First-principles data

crystal  space group  system  functional  remark  result
Nb₄CrFeB₄  P4/m, #83  -  HSE06  doubtful: it includes the strain energy of another functional's geometry  E_f -0.65 eV per atom
La₂Pd₆Zn  P3̄m1, #164  neutral Pd monovacancy, 27-atom cell  PBEsol  -  density of states within about 0.4 eV of the Fermi energy 0.276 states/eV per atom